{"compound": "one adsorbed Y atom on an Pd(100) substrate", "method": "DFT-PBEsol", "shortest distance to an Pd atom at the transition state of the lowest-barrier hop [Å]": 2.41, "height above the topmost atom of the clean surface at the saddle point of the lowest-barrier hop [Å]": 1.82, "QTAIM (Bader) charge at the saddle point of the lowest-barrier hop [e]": 1.45, "absolute value of the Hirshfeld-projected spin moment on the adatom, easiest-hop TS [μB]": 0.00}